DFT results

* Zr8AgAuIn2 (C2/m, monoclinic), ε_biax = +3% in the (001) plane: PET-MAD-S 1.6 (machine-learned potential) (remark: without LO-TO splitting) top optical phonon 203 cm-1
* CsLaLuF7 (Amm2, orthorhombic): GGA-PBEsol (remark: doubtful: two programs disagree under PBEsol) mean electron mass 0.70 m_e
* CoNi3 (C2/m, monoclinic): HSE03 (remark: doubtful: the cell isn't fully relaxed) density of states within about 0.4 eV of the Fermi level 0.412 states/eV per atom, spin polarisation near the Fermi level -48.55 %, largest spin moment on one atom 2.165 μB; vs experiment: CoNi3 (Fm-3m): ordered moment = 1.9 μB (for Co, neutron diffraction)
* MgGa2GeN4 (I-4, tetragonal): AM05 calculated smallest direct gap 1.905 eV
* Mg4PdAl (I422): DFT-LDA lowest optical phonon at the zone centre (negative if imaginary) 119.2 cm⁻¹
* NaLi3B2F10 (C2/m, monoclinic): r²SCAN volume 10.6 Å³/atom
* CdHg2Zn2Se5 (I-4m2): DSH calculated smallest direct gap 1.187 eV
* CaPdNiP2 (I-4m2, tetragonal): HSE lowest optical phonon at the zone centre (negative if imaginary) 106.6 cm⁻¹